First-principles data

* ordered ZnS0.5Se0.5 (P3m1), at 1 GPa: PBE+D3 calculated E_g (direct) 1.588 eV
* Co2PdGe (Fm-3m), on the lattice of Co2NiGe: PBEsol mean nearest-neighbour distance 2.427 Å, average distance from the Pd site to its 8 nearest neighbors 2.427 Å